With PW91, we obtain for NaInSe2 (R-3m) a calculated bandgap of 1.07 eV.